In3Hg2ZnBa6 (No. 71); MACE-MPA-0 (machine-learned potential); transverse acoustic velocity v_T in polycrystalline form 1.668 km s⁻¹; Debye temperature (elastic) 164.1 K
Ni5Rh2Cr (No. 55); hybrid DFT (HSE06); density of states N(E) averaged over approximately E_F ± 0.4 eV 0.806 states/eV per atom
HgBa2O2Br2 (No. 12); MACE-MPA-0+D3(BJ) (machine-learned potential); E_f -2.2 eV/atom
Au2Sn3 (R-3c), (10-11) surface, 11.7 Å film; hybrid DFT (HSE06) (remark: doubtful: it includes the strain energy of another functional's geometry); specific surface energy 0.4 J/m^2
Sr2OTe (No. 129), Bi atom occupying a Te lattice site (Bi_Te), 1-in-8 replacement; HISS (remark: doubtful: differences from other cells or methods may come from unequal k-meshes, smearings or other settings); largest atomic spin magnetic moment 0.546 μ_B
ScAgTe2 (P-421m); hybrid DFT (HSE06); E_f -1.0 eV/atom
Al2Pt5Mg (No. 139), (100) surface plane, t_film = 4.0 Å; DFT (r2SCAN); density of states N(E) averaged over approximately E_F ± 0.2 eV 0.406 states/eV per atom
La2GaTe (R-3m), (11-20) surface, 10.8 Å film; DFT (PBEsol); workfunction 2.7 eV
ordered Ga0.25Al0.75As0.25Sb0.75 (No. 156), (11-20) surface plane, t_film = 8.5 Å; DFT (LDA); ionization potential (IP) 5.2 eV
TiAuAl, (11-20) film, about 9 Å thick, with Cd for the outermost Al; DFT (PBEsol); calculated band gap E_g 0.0 eV
BiPd4La2Sb3 (No. 115), neutral Sb self-interstitial (Sb_i), 30-atom supercell, elemental reference states; optPBE-vdW (remark: doubtful: it includes the strain energy of another functional's geometry); formation energy 2.2 eV
Rh4ScLa2Ge3 (No. 21), Sb atom occupying a Ge lattice site (Sb_Ge) (8-fold site), 1-in-9 replacement; r2SCAN+D3(BJ) (remark: doubtful: it includes the strain energy of another functional's geometry); energy of substitution -0.4 eV
BaCaSn, (001) film, about 10 Å thick, with Mg for the outermost Ba; DFT (PBEsol); electron affinity (EA) 3.1 eV
CoPt8 (I4/mmm); DFT (r2SCAN); transverse acoustic velocity v_T in polycrystalline form 2.074 km s⁻¹; Debye temperature (elastic) 281.9 K
SnGa6Ag (No. 123), Au atom occupying an Ag lattice site (Au_Ag), 1-in-4 replacement; vdW-DF-cx; density of states N(E) averaged over approximately E_F ± 0.4 eV 0.366 states/eV per atom
GaAuSe2 (No. 84), neutral Ga vacancy (V_Ga), 32-atom supercell, elemental reference states; DFT (PBEsol); formation energy 3.2 eV
TiGeTe4, neutral Ti vacancy (V_Ti) in a sheet, 36-atom supercell, elemental reference states; DFT (r2SCAN) (remark: doubtful); formation energy 4.1 eV
Pd2MgAs (No. 62), (001) surface plane, t_film = 14.0 Å; hybrid DFT (HSE06); calculated band gap E_g 0.0 eV
PdZrSb (No. 62), neutral Pd vacancy (V_Pd), periodic cell with 24 atoms; r2SCAN+SOC; density of states N(E) averaged over approximately E_F ± 0.4 eV 0.479 states/eV per atom
InGa2B2As5 (R3m), Al substituting for B (site 2 of 2), 1 in 8; DFT (PBEsol); energy of substitution -1.9 eV
AlAuNiZr (No. 187), neutral Zr vacancy (V_Zr) (8-fold site), 32-atom supercell, elemental reference states; DFT (PBEsol); formation energy 3.3 eV
ordered Zr0.75Ti0.25N (No. 139), (100) surface plane, t_film = 11.2 Å; DFT (PBEsol); density of states N(E) averaged over approximately E_F ± 0.2 eV 0.383 states/eV per atom
InPdMg3 (No. 12), (100) surface plane, t_film = 10.2 Å; DFT (LDA) (remark: doubtful); density of states N(E) averaged over approximately E_F ± 0.2 eV 0.364 states/eV per atom
AgSn2InTe4 (P2/m), neutral Sn-on-Te antisite (next to 1 Ag, 2 In and 3 Sn), 32-atom cell, from the pure elements; rev-vdW-DF2 (remark: doubtful: it includes the strain energy of another functional's geometry); formation energy 1.0 eV
Ti5AlSn2 (I4/mcm), (101) surface, 11.5 Å film; hybrid DFT (HSE06); workfunction 3.8 eV
NiC4N2H8O4 (No. 12), two-dimensional (2D) nanosheet, number of layers: 2; DFT (r2SCAN); electron affinity (EA) 3.1 eV
RhBa3C3N3 (No. 176), (0001) surface plane, t_film = 5.7 Å; vdW-DF-cx; calculated band gap E_g 0.4 eV
Cu3MgSr2As4 (No. 115), P atom occupying an As lattice site (P_As) (site 2 of 3), 1-in-16 replacement; HSE12; density of states N(E) averaged over approximately E_F ± 0.4 eV 0.086 states/eV per atom
Mo13V2 (No. 2), (110) surface plane, t_film = 8.3 Å; PET-OMAD-S (machine-learned potential); specific surface energy 3.5 J/m^2
LiRbTeCl6 (No. 149); PET-OMat-S (machine-learned potential); atomic volume 32 Å3/atom
Sn2GaFe4Ge (No. 107); DFT (PBEsol); density of states N(E) averaged over approximately E_F ± 0.4 eV 0.860 states/eV per atom; formation energy referenced to the P4/mmm phases of Fe4Ga3Ge and Fe4Sn3Ge 0.464 meV atom⁻¹
Al5PAs2Sb2 (R3m), neutral Al vacancy (site 1 of 5), 40-atom cell, from the pure elements; SevenNet-0 (machine-learned potential); formation energy 1.7 eV